formula	case	method	harmonic wavenumber [cm-1]
4H-SiC	N-N pair (N_C–N_i), 4H polytype, charge 0, Cs symmetry, local vibrational mode: the highest of 5, shared by the defect's N and N	HSE06 at r²SCAN's lattice	1279